formula, space group, system, method, remark, specific surface energy [J/m2]
Fe3 N2, No. 62, "(100) face, thickness t = 11.4 Å", PBEsol, doubtful, 1.1
Al1 Ge1 Pt4 Sc2, No. 38, "(010) face, thickness t = 7.0 Å", HSE06, doubtful: it includes the strain energy of another functional's geometry, 1.8
La3 P2, No. 166, "(11-20) face, thickness t = 6.2 Å", HSE06, doubtful: it includes the strain energy of another functional's geometry, 1.0
AgTeSe4, P2/c, "(010) surface, 7.9 Å film", r2SCAN, doubtful: it includes the strain energy of another functional's geometry, 0.4